Calculated properties

With GGA-PBE, we obtain for P$_{Se}$ (next to 3 W) in WMoSe$_2$Te$_2$ (space group No. 156) (12.5% P-doped) (remark: doubtful: the moment doesn't fit the electron count, so bands are partly filled on this k-mesh) a total magnetic moment per cell of 0.556 μ_B and a largest atomic spin magnetic moment of 0.061 μ_B. With GGA-PBEsol, we obtain for Cu$_{Ni}$ (next to 6 Al and 7 Ni) in Ni$_5$Al$_3$ (space group No. 65) (20% Cu-doped, -2% (001) epitaxial strain ({110} in tetragonal indexing)) a D(E) averaged from about 0.4 eV below to about 0.4 eV above E$_F$ of 0.473 states/eV per atom. Calculations on HfPdBi(110) (space group No. 107) (film thickness 14.3 Å) with GGA-PBE yield a surface energy σ of 0.98 J m-2. With r2SCAN meta-GGA, we obtain for Mg$_2$TiSn$_3$O$_{10}$ (space group No. 8) (remark: doubtful) a m$_h$* (harmonic average over directions) of 2.761 m_0. With GGA-PBE, we obtain for Fe$_4$Ni(100) (space group No. 12) (film thickness 17.5 Å) a net magnetic moment μ of 2.24 Bohr magnetons per atom. Calculations on TiMoN$_2$(10-10) (space group No. 164) (film thickness 9.8 Å) with DFT-LDA yield a D(E) averaged from about 0.2 eV below to about 0.2 eV above E$_F$ of 0.443 states/eV per atom. With PBE+D3(BJ), we obtain for S$_{Br}$ in PtPBr (space group No. 156) (substituted fraction x = 1/9) a D(E) averaged from about 0.4 eV below to about 0.4 eV above E$_F$ of 0.245 states/eV per atom. With GGA-PBE, we obtain for a (001) film of Hg (about 8 Å thick, with Zn for the outermost Hg) a work function φ of 4.10 eV. Calculations on a neutral Si-on-C antisite (4-fold site) in WSiC2 (space group R3m) (28-atom cell) with SCAN yield a D(E) averaged from about 0.4 eV below to about 0.4 eV above E$_F$ of 0.408 states/eV per atom. With PBE+D3(BJ), we obtain for Bi$_{Ti}$ in 1T-TiSe$_2$ (space group No. 164) (substituted fraction x = 1/9) a D(E) averaged from about 0.4 eV below to about 0.4 eV above E$_F$ of 0.353 states/eV per atom. With PET-MAD-S 1.6 (machine-learned potential), we obtain for MoSiC$_2$ (space group No. 186) a cell volume per atom of 11.5 Å³/atom. Calculations on a 2D slab of Tl$_2$O (space group No. 166) (thickness of 4 layers) with r2SCAN+rVV10 yield an energy of cleavage of 0.39 J m-2. With PET-OMat-S (machine-learned potential), we obtain for Ta$_3$Nb$_3$PN$_5$ (space group No. 5) a polycrystalline transverse sound velocity of 3.958 km s⁻¹ and an elastic Debye temperature θ$_D$ of 573.1 K. Calculations on Zr$_2$Nb$_3$SiCN$_3$ (space group No. 8) with GGA-PBEsol yield a D(E) averaged from about 0.4 eV below to about 0.4 eV above E$_F$ of 0.371 states/eV per atom. With PET-OMat-S (machine-learned potential), we obtain for neutral V$_{Ga}$ (next to 4 N) in Ga$_2$NP (space group No. 156) (32 atoms per supercell, pure elements as reference) a formation energy of 4.46 eV. Calculations on CsKBr2 (space group R-3m) with GGA-PBE yield an elastic modulus C$_{13}$ of 8.97 GPa, an elastic modulus C$_{33}$ of 17.76 GPa and an elastic modulus C$_{44}$ of 8.71 GPa.